Simulation summary

1. C14H14Cl2N4O4 (P21/c, monoclinic): r²SCAN + spin-orbit coupling r2SCAN gap with the coupling 2.11 eV
2. NaCs2Cl3 (Cmcm, orthorhombic): r²SCAN + spin-orbit coupling r2SCAN gap with the coupling 5.58 eV
3. RhTe6I3 (R-3c, rhombohedral): r²SCAN + spin-orbit coupling r2SCAN gap with the coupling 1.02 eV
4. ordered Ga0.5Al0.5F3 (R-3, rhombohedral): r²SCAN + spin-orbit coupling r2SCAN gap with the coupling 7.40 eV
5. CuAu-ordered In0.5Al0.5As: r²SCAN + spin-orbit coupling r2SCAN gap with the coupling 1.16 eV
6. Bi2PtFeZr2 (I-42d, tetragonal): r²SCAN + spin-orbit coupling r2SCAN gap with the coupling 0.93 eV
7. SrSnS2 (Cm): r²SCAN + spin-orbit coupling r2SCAN gap with the coupling 0.63 eV
8. CuC4ONH7Cl (C2/m, monoclinic): r²SCAN + spin-orbit coupling r2SCAN gap with the coupling 2.93 eV
9. C15H17N5S2 (P-1, triclinic): r²SCAN + spin-orbit coupling r2SCAN gap with the coupling 2.19 eV
10. Ni3Na2Se4 (Fmmm, orthorhombic): r²SCAN + spin-orbit coupling r2SCAN gap with the coupling 0.17 eV
11. Na2SrMgP2O8 (P21/c, monoclinic): r²SCAN + spin-orbit coupling r2SCAN gap with the coupling 6.06 eV
12. Ac2ONI (I-4m2, tetragonal): r²SCAN + spin-orbit coupling r2SCAN gap with the coupling 1.62 eV